Simulation summary

wurtzite gallium nitride in #186, Ga vacancy next to H in an interstitial position, total magnetic moment 1 μB for q = -1 and 0 μB for q = -2 by r²SCAN + one-dimensional multiphonon theory with HSE06 coupling (remark: from an extrapolated curve; other routes probably dominate; such values missed their lab check badly, and real capture can be far faster) => direct multiphonon capture cross-section at 300 K (hole capture at charge -2) 3.1e-18 cm²
4H-silicon carbide, C vacancy next to the C vacancy, kk configuration on C sites, total magnetic moment 1 μ_B for q = +1 and 0 μ_B for q = 0 by DD-r²SCAN + one-dimensional multiphonon theory with HSE06 coupling (remark: from an extrapolated curve; other routes probably dominate; such values missed their lab check badly, and real capture can be far faster) => direct multiphonon capture cross-section at 300 K (electron capture at charge +1) 7.2e-20 cm², direct multiphonon capture cross-section at 300 K (hole capture at charge 0) 3.8e-22 cm²
monoclinic hafnium oxide in #14, Re dopant on a Hf site, total magnetic moment 2 μB for q = +1 and 3 μB for q = 0 by HSE06 + one-dimensional multiphonon theory (remark: a lower electronic state was found; other routes probably dominate; depends on where the coupling is taken; such values missed their lab check badly, and real capture can be far faster) => direct multiphonon capture cross-section at 300 K (electron capture at charge +1) 1.4e-16 cm², direct multiphonon capture cross-section at 150 K (electron capture at charge +1) 8.4e-17 cm², direct multiphonon capture cross-section at 450 K (electron capture at charge +1) 2.7e-16 cm², direct multiphonon capture coefficient at 300 K (electron capture at charge +1) 1.3e-09 cm³/s, activation energy of the capture cross-section near 300 K (electron capture at charge +1) 0.04 eV
diamond cubic silicon in #227, Fe at a substitutional site, total magnetic moment 4 μB for q = 0 and 5 μB for q = -1 by r²SCAN + one-dimensional multiphonon theory with HSE06 coupling (remark: the spin is unsure; other routes probably dominate; such values missed their lab check badly, and real capture can be far faster) => direct multiphonon capture cross-section at 300 K (electron capture at charge 0) 5.8e-20 cm²
alpha-alumina, C in an interstitial position, M_tot = 1 μ_B at q = +1, M_tot = 0 μ_B at q = 0, metastable state at q = 0 by r²SCAN + one-dimensional multiphonon theory with HSE06 coupling (remark: one charge is never the lowest (negative U); one vibration describes it poorly; depends on where the coupling is taken; such values missed their lab check badly, and real capture can be far faster) => direct multiphonon capture cross-section at 300 K (hole capture at charge 0) 1.5e-19 cm²
IGZO in #10, Hf dopant on an In site next to the O vacancy, ordered cation sublattice, In site [6 O, avg. 2.19 Å] and O site [1 Ga + 3 In, avg. 2.15 Å], net moment 0 μB (charge +3) and 1 μB (charge +2) by HSE06 + one-dimensional multiphonon theory (remark: one charge is never the lowest (negative U); the pair isn't bound at some charges; from an extrapolated curve; near or past the s-wave limit, so it only shows fast capture; such values missed their lab check badly, and real capture can be far faster) => direct multiphonon capture cross-section at 300 K (electron capture at charge +3) 8.6e-13 cm², direct multiphonon capture cross-section at 150 K (electron capture at charge +3) 4.5e-13 cm², direct multiphonon capture cross-section at 450 K (electron capture at charge +3) 1.1e-12 cm², direct multiphonon capture coefficient at 300 K (electron capture at charge +3) 2e-05 cm³/s, activation energy of the capture cross-section near 300 K (electron capture at charge +3) 0.02 eV
monoclinic zirconia, Li dopant on a Zr site, total magnetic moment 1 μB for q = 0 and 0 μB for q = -1 by r²SCAN + one-dimensional multiphonon theory with HSE06 coupling (remark: such values missed their lab check badly, and real capture can be far faster) => direct multiphonon capture cross-section at 300 K (electron capture at charge 0) 1.1e-22 cm²
beta-Ga2O3 in C2/m, Ag on Ga's site, on the Ga site with 6 O neighbours at a mean 2.00 Å, net spin 2 μB at charge 0 and 1 μB at charge -1 by HISS + one-dimensional multiphonon theory with HSE06 coupling (remark: the host also self-traps holes; other routes probably dominate; such values missed their lab check badly, and real capture can be far faster) => direct multiphonon capture cross-section at 300 K (hole capture at charge -1) 4.1e-20 cm²
A-lanthanum oxide, Mn dopant on a La site, M_tot = 3 μ_B at q = +1, M_tot = 4 μ_B at q = 0, metastable state at q = +1 by HISS + one-dimensional multiphonon theory with HSE06 coupling (remark: one charge is never the lowest (negative U); may be a broken-symmetry spin state; the host also self-traps holes; from an extrapolated curve; such values missed their lab check badly, and real capture can be far faster) => direct multiphonon capture cross-section at 300 K (hole capture at charge 0) 8.8e-15 cm²
β-silicon nitride in #176, Si-on-N antisite, 3-fold Si-coordinated N site, mean distance 1.73 Å, total magnetic moment 0 μB for q = +1 and 1 μB for q = 0 by DD-r²SCAN + one-dimensional multiphonon theory with HSE06 coupling (remark: one charge is never the lowest (negative U); depends on where the coupling is taken; such values missed their lab check badly, and real capture can be far faster) => direct multiphonon capture cross-section at 300 K (electron capture at charge +1) 2e-17 cm²